{"compound": "rhombohedral Pd2Cu3Zn4In", "space_group": "R3m", "method": "r2SCAN meta-GGA", "mass per unit volume [g/cm3]": 9.25, "E_coh per atom [eV/atom]": 3.06, "DOS at the Fermi level [per eV per atom]": 0.27}
{"compound": "cubic BAsO3", "space_group": "P2_13", "method": "r2SCAN meta-GGA", "mass per unit volume [g/cm3]": 1.98, "decomposition energy ΔEd (compound minus competing phases) [meV atom⁻¹]": 13, "E_coh per atom [eV/atom]": 5.41}
{"compound": "AuSn2", "space_group": "I4/mcm", "method": "r2SCAN meta-GGA", "mass per unit volume [g/cm3]": 10.07, "E_coh per atom [eV/atom]": 3.27, "DOS at the Fermi level [per eV per atom]": 0.35, "experiment": "AuSn2 (ε, orthorhombic, Pbca): density 10.07 g/cm³"}
{"compound": "monoclinic LaYAs4", "space_group": "Cc", "method": "r2SCAN+rVV10", "mass per unit volume [g/cm3]": 6.19, "decomposition energy ΔEd (compound minus competing phases) [meV atom⁻¹]": 57, "E_coh per atom [eV/atom]": 4.65}
{"compound": "tetragonal Zr5NiSb9", "space_group": "P4/n", "method": "r2SCAN meta-GGA", "mass per unit volume [g/cm3]": 7.72, "decomposition energy ΔEd (compound minus competing phases) [meV atom⁻¹]": 28, "E_coh per atom [eV/atom]": 4.37, "DOS at the Fermi level [per eV per atom]": 0.39}
{"compound": "monoclinic Ba(ClO2)2", "space_group": "C2/m", "method": "r2SCAN+rVV10", "mass per unit volume [g/cm3]": 3.90, "decomposition energy ΔEd (compound minus competing phases) [meV atom⁻¹]": 352, "E_coh per atom [eV/atom]": 3.31}
{"compound": "Lu3BC3", "space_group": "Cmcm", "method": "r2SCAN+rVV10", "mass per unit volume [g/cm3]": 9.92, "decomposition energy ΔEd (compound minus competing phases) [meV atom⁻¹]": -40, "E_coh per atom [eV/atom]": 6.84, "DOS at the Fermi level [per eV per atom]": 0.11}
{"compound": "hexagonal SrNiAsH2", "space_group": "P6_3/mmc", "method": "r2SCAN meta-GGA", "mass per unit volume [g/cm3]": 5.43, "decomposition energy ΔEd (compound minus competing phases) [meV atom⁻¹]": 21, "E_coh per atom [eV/atom]": 3.40, "DOS at the Fermi level [per eV per atom]": 0.28}
{"compound": "cubic Ac4Ir3", "space_group": "I-43d", "method": "r2SCAN meta-GGA", "mass per unit volume [g/cm3]": 12.26, "decomposition energy ΔEd (compound minus competing phases) [meV atom⁻¹]": 7, "E_coh per atom [eV/atom]": 5.73, "DOS at the Fermi level [per eV per atom]": 0.59}
{"compound": "orthorhombic RbHgScSe3", "space_group": "Cmcm", "method": "r2SCAN meta-GGA", "mass per unit volume [g/cm3]": 5.53, "E_coh per atom [eV/atom]": 3.42}
{"compound": "orthorhombic CsNaTe", "space_group": "Pnma", "method": "r2SCAN+rVV10", "mass per unit volume [g/cm3]": 4.15, "decomposition energy ΔEd (compound minus competing phases) [meV atom⁻¹]": 15, "E_coh per atom [eV/atom]": 2.70}
{"compound": "Cs2Se", "space_group": "Pnma", "method": "r2SCAN+rVV10", "mass per unit volume [g/cm3]": 4.46, "decomposition energy ΔEd (compound minus competing phases) [meV atom⁻¹]": -177, "E_coh per atom [eV/atom]": 2.74, "experiment": "Cs2Se (phase not stated): density 4.39 g/cm³ (pycnometric), cohesive energy 2.85 eV per atom (heats of formation)"}